Relaxed structures from a DFT study of these cases:
- a P vacancy with added F near the interface of Al2O3 on In-terminated InP(001)
- a P vacancy near the interface of Al2O3 on In-terminated InP(001)

They can include metastable forms and reference structures, such as a clean host or a free molecule. Learned potentials proposed many of the starting structures, and made any amorphous part.

A periodic cell (Al58FH2In56O98P47, charge -2), relaxed in r2SCAN:
262
Lattice="11.8136 0 0 0 11.8136 0 0.3338 0.4991 31.6408" pbc="T T T"
In 0.384 0.14 0.014
In 6.409 5.605 0.025
O 7.536 10.627 0.02
In 11.62 6.197 0.193
In 5.958 0.108 0.334
In 9.007 3.071 0.265
In 2.712 3.219 0.255
In 8.823 9.137 0.647
In 2.881 9.128 0.911
P 4.448 4.708 1.54
P 7.353 1.76 1.675
P 7.253 7.443 1.698
P 10.49 10.732 1.713
P 1.432 1.671 1.813
P 10.29 4.666 1.752
P 1.368 7.439 1.831
P 4.473 10.683 1.974
In 5.841 3.254 3.147
In 8.9 0.267 3.158
In 11.772 3.179 3.229
In 3.04 6.093 3.217
In 8.786 6.117 3.24
In 11.755 9.136 3.221
In 5.917 9.009 3.274
In 2.89 0.314 3.377
P 7.414 10.58 4.641
P 4.45 1.786 4.722
P 10.27 1.759 4.724
P 1.488 4.659 4.668
P 7.31 4.66 4.714
P 4.378 7.629 4.747
P 10.291 7.624 4.674
P 1.433 10.562 4.75
In 11.812 6.17 6.149
In 5.923 0.245 6.158
In 11.759 0.268 6.192
In 2.938 3.228 6.21
In 8.804 3.22 6.219
In 5.878 6.16 6.217
In 2.911 9.122 6.243
In 8.85 9.123 6.181
P 1.432 1.762 7.642
P 10.309 4.723 7.636
P 7.347 7.675 7.649
P 4.403 10.634 7.649
P 7.339 1.737 7.683
P 4.389 4.707 7.686
P 1.419 7.65 7.685
P 10.29 10.611 7.67
In 2.914 0.308 9.143
In 11.78 3.25 9.144
In 8.834 6.206 9.138
In 5.862 9.148 9.147
In 8.832 0.281 9.179
In 5.866 3.234 9.179
In 2.907 6.179 9.173
In 11.76 9.153 9.18
P 4.362 1.782 10.639
P 10.306 1.792 10.621
P 1.425 4.717 10.637
P 7.332 4.762 10.604
P 4.384 7.671 10.607
P 10.291 7.662 10.636
P 7.325 10.628 10.616
P 1.399 10.695 10.608
In 2.849 9.145 12.037
In 5.874 0.323 12.114
In 8.826 3.305 12.08
In 8.793 9.146 12.11
In 11.77 0.351 12.18
In 2.914 3.278 12.164
In 5.844 6.216 12.159
In 11.797 6.216 12.156
P 7.345 1.854 13.532
P 4.353 10.603 13.468
P 10.288 4.735 13.608
P 4.325 4.798 13.629
P 7.358 7.674 13.618
P 1.409 7.759 13.57
P 10.19 10.7 13.552
P 1.407 1.874 13.692
In 2.91 0.237 14.982
In 5.865 3.325 15.031
In 11.549 9.095 15.002
In 5.849 9.227 15.015
In 8.782 0.416 15.102
In 11.447 3.104 15.215
In 2.632 6.087 15.211
In 8.885 6.227 15.173
P 4.582 1.552 16.37
P 4.549 7.569 16.428
P 1.337 10.592 16.369
P 7.154 10.846 16.489
P 7.434 4.603 16.614
P 10.399 1.43 16.748
P 10.422 7.584 16.683
F 11.792 4.505 16.785
In 2.826 8.932 17.549
In 8.751 9.209 17.505
In 3.064 2.948 17.742
In 1.724 5.359 17.928
In 6.315 6.472 17.914
In 8.935 2.97 18.101
In 6.016 0.55 18.339
O 1.44 7.472 18.333
O 7.324 8.091 18.62
In 1.066 11.643 18.663
O 1.643 1.788 18.927
O 7.756 1.435 19.152
O 4.612 3.176 19.211
O 2.702 10.295 19.172
H 9.499 4.029 19.344
O 8.567 10.225 19.433
O 3.484 5.886 19.637
O 4.417 0.607 19.783
Al 0.759 8.093 19.785
O 0.812 4.524 19.851
Al 7.105 9.246 19.945
Al 4.728 4.716 19.982
O 6.133 5.8 19.969
O 11.161 9.129 19.959
O 5.544 10.001 19.95
Al 1.17 2.831 20.247
Al 4.007 10.763 20.288
O 11.627 11.557 20.318
Al 10.048 10.62 20.355
Al 4.399 2.143 20.777
Al 7.957 1.376 20.944
O 11.743 6.978 20.898
O 2.213 8.233 20.909
O 11.429 2.409 20.986
Al 3.15 6.766 21.086
O 6.247 2.106 21.2
O 9.535 0.454 21.327
O 2.651 2.897 21.267
Al 0.494 5.413 21.309
O 7.199 8.19 21.436
Al 6.231 6.684 21.526
O 4.811 4.008 21.621
Al 10.822 8.367 21.642
O 8.517 3.031 21.714
Al 11.368 0.758 21.826
O 9.513 9.658 21.795
O 3.123 10.599 21.917
Al 10.257 3.215 22.077
Al 6.703 3.633 22.144
O 2.157 5.616 22.067
O 4.566 6.95 22.132
O 7.311 11.897 22.155
O 10.935 4.851 22.317
O 4.262 1.065 22.375
Al 2.096 9.211 22.413
O 1.227 0.896 22.567
Al 3.116 4.085 22.589
O 6.959 5.416 22.558
O 9.762 7.387 22.722
O 0.301 9.109 22.662
Al 5.951 1.028 22.803
Al 8.368 8.592 22.792
Al 8.921 11.456 23.023
Al 2.807 12.041 23.032
O 10.796 11.519 23.309
O 10.968 2.319 23.438
O 6.474 2.665 23.608
Al 10.3 5.958 23.577
O 2.787 8.118 23.677
O 1.626 3.747 23.774
Al 1.043 2.055 23.948
O 4.162 4.847 23.857
Al 3.805 6.646 23.95
O 8.43 9.975 23.998
Al 11.774 10.278 23.978
O 7.507 7.681 24.119
O 8.781 1.107 24.163
Al 7.399 5.952 24.204
O 1.78 10.453 24.158
O 9.005 5.13 24.425
O 2.767 1.283 24.53
O 6.122 0.406 24.573
O 11.723 6.345 24.561
Al 7.287 1.723 24.816
Al 1.191 5.1 24.885
Al 10.281 1.609 25.049
O 5.12 6.889 25.093
Al 2.348 9.061 25.112
O 12.059 1.447 25.411
Al 5.027 4.813 25.409
O 6.807 4.846 25.44
O 2.617 5.955 25.426
Al 8.072 8.913 25.416
O 10.989 9.563 25.386
O 9.432 7.562 25.801
Al 11.352 7.767 25.832
O 6.291 9.556 25.796
Al 8.522 4.094 25.904
Al 3.638 1.546 26.036
O 10.19 3.289 25.962
Al 5.979 11.265 26.035
O 4.546 3.141 26.117
O 3.636 9.019 26.245
O 7.766 2.489 26.29
Al 5.271 8.196 26.331
O 1.238 8.334 26.263
O 9.717 0.435 26.479
O 1.027 4.331 26.49
O 4.512 11.955 26.727
Al 10.296 10.5 26.874
Al 0.716 1.03 27.016
O 8.644 9.681 26.986
O 4.556 5.426 27.132
Al 11.382 3.62 27.244
Al 2.649 5.167 27.151
O 11.179 6.55 27.186
O 12.064 11.208 27.215
O 2.347 1.567 27.299
Al 9.412 6.597 27.268
O 6.777 7.479 27.337
O 6.861 12.073 27.379
O 8.758 4.985 27.456
Al 8.398 1.185 27.558
Al 2.584 8.255 27.61
Al 4.823 3.733 27.873
O 11.489 2.032 28.061
O 2.053 6.562 28.11
O 4.419 7.872 28.154
Al 5.75 6.301 28.256
O 3.075 3.899 28.4
Al 7.909 8.744 28.363
O 10.915 9.374 28.396
Al 5.317 0.517 28.472
Al 0.391 6.17 28.535
O 4.844 2.189 28.615
O 6.308 4.572 28.575
O 8.815 2.594 28.751
O 11.685 4.487 28.82
O 9.023 7.362 28.764
O 2.005 9.613 28.766
Al 0.393 10.454 28.777
Al 3.023 2.034 28.928
Al 8.018 4.161 28.913
O 6.509 9.685 29.024
O 9.045 12.01 29.02
O 3.65 12.03 29.287
Al 10.395 1.336 29.367
Al 5.267 8.585 29.564
Al 10.238 8.331 29.732
O 11.695 7.148 29.82
O 11.65 11.801 29.842
O 8.775 9.469 29.9
Al 3.016 10.566 29.892
Al 7.782 10.995 29.873
O 6.349 12.155 29.929
O 5.932 6.977 29.958
O 1.716 2.212 30.142
Al 0.507 3.508 30.177
O 8.135 4.759 30.618
O 4.14 9.386 30.599
O 10.852 2.519 30.742
H 4.272 2.876 30.952
O 1.255 4.737 31.213
O 2.042 10.861 31.317
O 10.491 8.289 31.515

A periodic cell (Al58FH2In56O98P47, charge +2), relaxed in r2SCAN:
262
Lattice="11.8136 0 0 0 11.8136 0 0.3338 0.4991 31.6408" pbc="T T T"
In 6.416 5.564 0.001
O 7.53 10.609 0.031
In 9.011 3.028 0.246
In 2.706 3.16 0.21
In 11.631 6.153 0.176
In 5.941 0.082 0.317
In 8.812 9.095 0.606
In 2.884 9.083 0.892
P 4.457 4.646 1.52
P 7.363 1.712 1.669
P 10.302 4.615 1.743
P 7.26 7.391 1.689
P 10.499 10.675 1.692
P 1.447 1.623 1.808
P 1.38 7.385 1.825
P 4.481 10.631 1.969
In 8.907 0.205 3.121
In 5.849 3.201 3.118
In 11.776 3.121 3.2
In 3.053 6.027 3.183
In 8.798 6.062 3.208
In 5.925 8.95 3.239
In 11.76 9.074 3.187
In 2.897 0.254 3.353
P 1.496 4.595 4.65
P 7.421 10.518 4.619
P 4.454 1.731 4.705
P 10.28 1.695 4.704
P 7.321 4.605 4.694
P 4.388 7.564 4.724
P 10.296 7.566 4.657
P 1.436 10.501 4.732
In 5.93 0.177 6.113
In 11.819 6.097 6.108
In 8.855 9.06 6.149
In 11.766 0.204 6.157
In 2.943 3.156 6.184
In 8.815 3.158 6.176
In 5.888 6.097 6.18
In 2.921 9.047 6.197
P 1.438 1.689 7.634
P 7.344 1.674 7.643
P 10.309 4.661 7.614
P 1.424 7.581 7.647
P 7.346 7.616 7.63
P 4.412 10.559 7.617
P 10.289 10.553 7.644
P 4.388 4.651 7.659
In 2.927 0.21 9.102
In 8.824 0.213 9.134
In 5.871 3.161 9.114
In 11.777 3.178 9.105
In 2.914 6.12 9.13
In 8.843 6.146 9.098
In 5.869 9.082 9.12
In 11.761 9.071 9.113
P 4.384 1.701 10.584
P 10.294 1.718 10.588
P 1.412 4.675 10.598
P 7.323 4.697 10.557
P 4.379 7.61 10.594
P 10.273 7.631 10.605
P 1.414 10.573 10.569
P 7.318 10.573 10.601
In 2.898 3.176 12.04
In 8.807 3.225 12.028
In 2.874 9.084 12.039
In 5.869 0.248 12.098
In 11.757 0.218 12.083
In 5.885 6.162 12.094
In 11.76 6.158 12.085
In 8.783 9.096 12.095
P 1.429 1.731 13.525
P 7.332 1.8 13.512
P 4.395 4.629 13.518
P 10.222 4.731 13.524
P 4.338 10.556 13.488
P 10.206 10.626 13.547
P 7.332 7.629 13.607
P 1.357 7.7 13.57
In 2.899 6.152 14.848
In 11.637 3.149 14.918
In 5.849 9.183 15.018
In 2.901 12.036 14.983
In 8.845 0.406 15.066
In 5.871 3.209 15.075
In 8.855 6.183 15.15
In 11.537 9.06 15.077
F 1.317 4.715 15.407
P 4.556 1.494 16.432
P 1.255 10.679 16.4
P 4.449 7.507 16.47
P 7.188 10.833 16.454
P 10.429 1.692 16.593
P 7.396 4.595 16.605
P 10.393 7.504 16.694
In 2.771 9.008 17.538
In 8.767 9.185 17.53
In 3.076 2.968 17.741
In 6.333 6.449 17.971
In 8.88 2.979 18.154
In 1.934 5.473 18.296
O 1.439 7.529 18.35
In 6.046 0.38 18.475
O 7.219 8.169 18.585
In 1.122 11.713 18.744
O 1.596 1.922 18.879
O 7.784 1.41 19.146
O 4.539 3.306 19.212
O 2.757 10.351 19.155
H 9.517 4.085 19.309
O 8.602 10.241 19.399
O 3.494 5.984 19.734
O 4.33 0.718 19.759
Al 0.772 8.15 19.832
O 5.643 10.275 19.846
O 0.833 4.573 19.926
O 6.14 5.848 20.003
O 11.178 9.181 19.955
Al 7.124 9.316 19.95
Al 4.733 4.785 20.069
Al 1.16 2.863 20.307
Al 4.011 10.872 20.316
O 11.646 11.623 20.331
Al 10.067 10.665 20.372
Al 4.401 2.214 20.806
O 11.752 7.012 20.899
O 2.223 8.302 20.931
Al 7.97 1.4 20.964
O 11.407 2.455 20.985
O 6.259 2.144 21.167
Al 3.146 6.849 21.216
O 9.54 0.47 21.322
O 2.65 2.937 21.286
Al 0.487 5.463 21.397
O 7.169 8.262 21.421
Al 6.251 6.729 21.584
O 8.526 3.056 21.705
O 4.811 4.016 21.654
Al 10.812 8.395 21.654
O 9.496 9.674 21.771
Al 11.355 0.815 21.883
O 3.144 10.638 21.912
Al 10.253 3.253 22.111
O 2.156 5.656 22.118
O 7.309 11.915 22.139
Al 6.729 3.649 22.165
O 4.596 6.979 22.176
O 4.277 1.09 22.36
O 10.922 4.886 22.354
Al 2.09 9.274 22.463
O 1.241 0.932 22.562
Al 3.1 4.105 22.646
O 6.97 5.431 22.57
O 9.749 7.409 22.71
O 0.291 9.134 22.658
Al 5.958 1.039 22.82
Al 8.364 8.62 22.798
Al 8.916 11.473 23.044
Al 2.821 12.08 23.039
O 10.791 11.521 23.306
O 10.972 2.294 23.419
O 6.486 2.662 23.605
Al 10.275 6.002 23.62
O 2.791 8.127 23.678
O 1.609 3.769 23.786
O 4.164 4.854 23.887
Al 1.057 2.066 23.973
Al 3.791 6.651 24.043
O 8.433 9.989 23.999
Al 11.765 10.287 23.994
O 7.5 7.694 24.097
O 1.79 10.452 24.13
O 8.779 1.123 24.16
Al 7.382 5.967 24.236
O 8.993 5.137 24.432
O 2.778 1.307 24.528
O 6.124 0.405 24.568
O 11.726 6.374 24.563
Al 7.284 1.725 24.837
Al 1.178 5.125 24.912
Al 10.279 1.607 25.068
O 5.151 6.885 25.118
Al 2.354 9.072 25.126
O 12.06 1.438 25.41
Al 5.043 4.781 25.431
O 2.612 5.978 25.437
Al 8.074 8.917 25.425
O 10.985 9.568 25.391
O 6.814 4.829 25.451
O 9.43 7.553 25.788
O 6.303 9.552 25.797
O 10.205 3.291 25.949
Al 8.531 4.09 25.911
Al 11.357 7.784 25.85
Al 3.646 1.54 26.049
Al 5.98 11.258 26.033
O 4.561 3.123 26.126
O 3.648 9.013 26.244
O 7.777 2.489 26.302
O 1.242 8.349 26.27
Al 5.287 8.198 26.354
O 9.717 0.436 26.477
O 1.035 4.337 26.502
O 4.511 11.941 26.722
Al 10.295 10.502 26.89
Al 0.717 1.026 27.023
O 8.653 9.673 26.994
O 4.56 5.41 27.138
Al 2.661 5.159 27.172
O 11.183 6.553 27.184
O 12.064 11.204 27.212
O 2.349 1.561 27.299
Al 11.382 3.624 27.251
Al 9.414 6.593 27.267
O 6.801 7.469 27.343
O 6.862 12.068 27.371
O 8.776 4.973 27.462
Al 8.398 1.174 27.566
Al 2.596 8.25 27.615
Al 4.833 3.721 27.891
O 11.498 2.036 28.067
O 2.066 6.56 28.11
O 4.442 7.868 28.148
Al 5.766 6.289 28.255
O 3.083 3.887 28.416
Al 7.928 8.729 28.372
O 10.922 9.362 28.395
Al 5.322 0.504 28.47
Al 0.401 6.171 28.528
O 4.85 2.174 28.62
O 6.321 4.561 28.578
O 8.831 2.576 28.761
O 11.685 4.49 28.827
O 9.039 7.35 28.771
O 2.017 9.605 28.763
Al 0.405 10.439 28.768
Al 3.032 2.014 28.927
Al 8.029 4.144 28.911
O 6.535 9.669 29.039
O 9.053 11.987 29.015
O 3.655 12.019 29.289
Al 10.397 1.322 29.362
Al 5.284 8.572 29.568
Al 10.26 8.308 29.735
O 11.734 7.158 29.818
O 11.662 11.789 29.833
O 8.802 9.457 29.925
Al 3.026 10.552 29.89
Al 7.79 10.979 29.876
O 6.359 12.141 29.923
O 5.939 6.96 29.96
O 1.736 2.207 30.159
Al 0.506 3.492 30.166
O 8.141 4.73 30.623
O 4.152 9.371 30.597
O 10.865 2.493 30.745
H 4.321 2.811 30.985
O 1.255 4.706 31.224
O 2.052 10.835 31.323
O 10.475 8.212 31.531
In 0.73 0.616 31.634

A periodic cell (Al58FH2In56O98P47), relaxed in r2SCAN:
262
Lattice="11.8136 0 0 0 11.8136 0 0.3338 0.4991 31.6408" pbc="T T T"
In 0.377 0.127 0.022
In 6.398 5.589 0.032
O 7.526 10.616 0.034
In 11.609 6.18 0.2
In 5.941 0.089 0.342
In 8.993 3.054 0.275
In 2.701 3.198 0.254
In 8.806 9.116 0.653
In 2.864 9.102 0.914
P 4.44 4.676 1.543
P 7.343 1.734 1.683
P 7.241 7.418 1.705
P 10.482 10.703 1.716
P 1.427 1.647 1.817
P 10.282 4.642 1.759
P 1.359 7.41 1.841
P 4.461 10.652 1.978
In 5.826 3.219 3.143
In 8.887 0.232 3.15
In 11.756 3.143 3.22
In 3.027 6.054 3.211
In 8.772 6.084 3.235
In 11.739 9.1 3.216
In 5.899 8.973 3.267
In 2.876 0.278 3.371
P 7.404 10.537 4.636
P 4.437 1.744 4.723
P 10.262 1.717 4.723
P 1.478 4.61 4.667
P 7.299 4.622 4.713
P 4.368 7.584 4.746
P 10.279 7.582 4.675
P 1.421 10.522 4.749
In 5.909 0.195 6.134
In 11.796 6.113 6.125
In 11.745 0.221 6.176
In 2.92 3.172 6.2
In 8.79 3.174 6.197
In 5.865 6.115 6.202
In 2.897 9.072 6.219
In 8.834 9.077 6.165
P 10.295 4.67 7.632
P 7.335 7.625 7.649
P 4.4 10.57 7.638
P 1.425 1.695 7.652
P 7.331 1.682 7.666
P 4.375 4.655 7.677
P 1.408 7.589 7.663
P 10.277 10.561 7.661
In 2.911 0.223 9.119
In 8.811 0.223 9.15
In 5.852 3.171 9.133
In 11.755 3.182 9.117
In 2.895 6.128 9.138
In 8.825 6.157 9.113
In 5.853 9.095 9.132
In 11.742 9.078 9.128
P 4.379 1.696 10.609
P 10.287 1.717 10.612
P 1.404 4.669 10.608
P 7.324 4.692 10.577
P 4.371 7.608 10.606
P 10.267 7.628 10.628
P 1.402 10.574 10.586
P 7.315 10.571 10.618
In 2.878 3.171 12.049
In 8.8 3.23 12.049
In 2.864 9.084 12.039
In 11.745 0.217 12.099
In 5.876 0.257 12.11
In 11.748 6.145 12.094
In 5.875 6.164 12.094
In 8.773 9.101 12.108
P 7.352 1.784 13.545
P 4.388 4.622 13.525
P 4.342 10.548 13.493
P 1.414 1.731 13.551
P 10.239 4.709 13.56
P 7.332 7.614 13.621
P 1.35 7.691 13.576
P 10.2 10.621 13.572
In 2.888 6.145 14.841
In 11.612 3.119 14.978
In 5.843 9.17 15.011
In 2.9 12.031 14.964
In 8.875 0.429 15.105
In 5.878 3.216 15.065
In 11.523 9.044 15.073
In 8.858 6.18 15.15
F 1.321 4.706 15.451
P 4.55 1.499 16.429
P 1.287 10.633 16.382
P 4.451 7.486 16.484
P 7.188 10.823 16.457
P 7.407 4.576 16.616
P 10.513 1.6 16.694
P 10.402 7.485 16.714
In 2.791 9.007 17.539
In 8.759 9.169 17.513
In 3.071 2.972 17.732
In 6.34 6.43 17.95
In 8.911 2.958 18.107
In 1.932 5.476 18.287
In 6.043 0.385 18.443
O 1.452 7.527 18.369
O 7.223 8.146 18.59
In 1.07 11.728 18.671
O 1.613 1.916 18.897
O 7.771 1.409 19.147
O 4.528 3.302 19.225
O 2.722 10.358 19.163
H 9.496 4.044 19.318
O 8.593 10.226 19.407
O 3.488 5.98 19.748
O 4.35 0.709 19.773
Al 0.781 8.162 19.837
O 0.836 4.573 19.937
Al 7.11 9.304 19.936
O 5.615 10.236 19.854
O 6.136 5.848 20.007
O 11.175 9.178 19.971
Al 4.732 4.785 20.069
Al 1.165 2.863 20.309
Al 3.994 10.865 20.302
O 11.638 11.62 20.312
Al 10.058 10.661 20.362
Al 4.4 2.213 20.802
O 11.764 7.021 20.916
O 2.228 8.309 20.948
Al 7.965 1.407 20.952
O 11.415 2.453 20.998
O 6.257 2.156 21.178
Al 3.147 6.853 21.22
O 9.538 0.476 21.323
O 2.648 2.94 21.301
Al 0.492 5.467 21.4
O 7.17 8.262 21.425
Al 6.247 6.731 21.578
O 8.526 3.06 21.716
O 4.81 4.028 21.662
Al 10.816 8.403 21.659
O 9.5 9.687 21.784
Al 11.36 0.802 21.858
O 3.143 10.651 21.923
Al 10.255 3.253 22.113
O 2.159 5.664 22.134
O 7.309 11.927 22.143
Al 6.729 3.658 22.166
O 4.594 6.987 22.187
O 4.276 1.111 22.374
O 10.922 4.891 22.356
Al 2.092 9.285 22.47
O 1.235 0.935 22.568
Al 3.105 4.11 22.65
O 6.97 5.441 22.575
O 9.749 7.416 22.716
O 0.292 9.142 22.671
Al 5.96 1.054 22.818
Al 8.361 8.629 22.797
Al 8.918 11.48 23.036
Al 2.822 12.097 23.039
O 10.794 11.532 23.304
O 10.97 2.319 23.44
O 6.488 2.676 23.612
Al 10.276 6.006 23.619
O 2.79 8.14 23.691
O 1.609 3.775 23.794
O 4.162 4.864 23.896
Al 1.042 2.074 23.974
Al 3.788 6.661 24.042
O 8.428 9.999 24.001
Al 11.763 10.299 24
O 7.5 7.705 24.104
O 1.783 10.461 24.145
O 8.782 1.128 24.163
Al 7.382 5.978 24.238
O 8.992 5.15 24.44
O 2.771 1.315 24.536
O 6.124 0.416 24.572
O 11.721 6.38 24.57
Al 7.288 1.732 24.836
Al 1.174 5.13 24.916
Al 10.275 1.621 25.075
O 5.141 6.902 25.126
Al 2.349 9.082 25.136
O 12.056 1.443 25.419
Al 5.038 4.796 25.44
O 2.605 5.987 25.443
Al 8.068 8.931 25.427
O 10.98 9.581 25.399
O 6.81 4.846 25.457
O 9.427 7.566 25.797
O 6.294 9.566 25.8
Al 8.526 4.103 25.92
Al 11.351 7.793 25.858
O 10.199 3.305 25.961
Al 5.975 11.274 26.04
Al 3.637 1.553 26.059
O 4.555 3.137 26.132
O 7.774 2.499 26.3
O 1.236 8.357 26.278
O 3.64 9.029 26.258
Al 5.279 8.212 26.363
O 9.709 0.447 26.483
O 1.027 4.346 26.508
O 4.504 11.954 26.727
Al 10.289 10.514 26.9
Al 0.71 1.038 27.035
O 8.643 9.687 26.995
O 4.552 5.425 27.144
Al 2.651 5.173 27.178
O 11.178 6.564 27.194
O 12.059 11.215 27.226
O 2.342 1.574 27.31
Al 11.377 3.634 27.263
Al 9.409 6.606 27.276
O 6.786 7.483 27.347
O 6.855 12.085 27.378
O 8.765 4.989 27.469
Al 8.392 1.19 27.575
Al 2.587 8.264 27.629
Al 4.823 3.734 27.898
O 11.48 2.042 28.069
O 2.052 6.573 28.12
O 4.428 7.877 28.16
Al 5.755 6.305 28.267
O 3.075 3.902 28.418
Al 7.914 8.748 28.378
O 10.913 9.377 28.402
Al 5.315 0.515 28.485
Al 0.389 6.182 28.547
O 4.84 2.185 28.622
O 6.31 4.575 28.581
O 8.812 2.595 28.761
O 11.68 4.499 28.835
O 9.026 7.365 28.773
O 2.006 9.618 28.773
Al 0.393 10.455 28.787
Al 3.021 2.032 28.947
Al 8.018 4.163 28.927
O 6.511 9.687 29.033
O 9.045 12.007 29.023
O 3.648 12.029 29.296
Al 10.391 1.337 29.379
Al 5.271 8.586 29.58
Al 10.24 8.329 29.745
O 11.709 7.167 29.831
O 11.646 11.802 29.848
O 8.779 9.472 29.911
Al 3.016 10.565 29.905
Al 7.783 10.995 29.887
O 6.352 12.156 29.935
O 5.933 6.976 29.968
O 1.706 2.212 30.151
Al 0.496 3.507 30.189
O 8.127 4.751 30.633
O 4.138 9.382 30.607
O 10.844 2.516 30.751
H 4.261 2.847 30.956
O 1.247 4.73 31.229
O 2.034 10.848 31.326
O 10.465 8.255 31.531
